First-principles data

Q: What does DFT-r2SCAN give for KNbMoO6 [P3]?
A: The potassium 3p occupation number per atom is 6.0, the occupied K 3p band centre relative to the VBM is -10.25 eV, the niobium 4d occupation number per atom is 2.5, the occupied Nb 4d band centre relative to the VBM is -2.88 eV, the molybdenum 4d occupation number per atom is 3.3 and the occupied Mo 4d band centre relative to the VBM is -3.81 eV.

Q: What does DFT-r2SCAN give for SrCa5S6 [#12]?
A: The sulfur 3p occupation number per atom is 5.5 and the occupied S 3p band centre relative to the VBM is -1.35 eV.

Task: estimate the DFT-r2SCAN result for SrCu2P4 [#139].
Answer: copper 3d occupation number per atom 9.7, Cu 3d-band center vs. E_F (occupied states) -4.29 eV, phosphorus 3p occupation number per atom 3.9 and P 3p-band center vs. E_F (occupied states) -5.07 eV

Task: estimate the DFT-r2SCAN result for ScNi2Zn [#225].
Answer: scandium 3d occupation number per atom 2.1, Sc 3d-band center vs. E_F (occupied states) -2.44 eV, nickel 3d occupation number per atom 8.9, Ni 3d-band center vs. E_F (occupied states) -1.94 eV, zinc 3d occupation number per atom 9.9 and Zn 3d-band center vs. E_F (occupied states) -7.17 eV